DFT results

When P diffusion along the coincidence interface of Rh(111) with β-Si3N4(0001) (25:3 coincidence cell, rotation angle 30°, Si3N4 strained by 2% and 2%) is calculated with RPBE (remark: the same calculation in r2SCAN missed its lab check; an idealized interface), the energy barrier for migration along [-101] of the pair formed by P on a Rh site and a Rh vacancy is 1.67 eV, the energy barrier for migration along [1-21] of the pair formed by P on a Rh site and a Rh vacancy is 1.67 eV, the diffusion barrier of the P interstitial or interstitialcy along [-101] is 0.84 eV and the diffusion barrier of the P interstitial or interstitialcy along [1-21] is 0.84 eV.